When Sr on Al's site in Ga3AlP4 [P-43m] (an ordered alloy, with the pure elements as reservoirs) is calculated with r2SCAN with HSE06 band edges (remark: not converged with the cell's size; not checked against measurements), the formation energy with the Fermi level at midgap is 2.12 eV and the favored charge state for the Fermi level at the gap center is -1 e.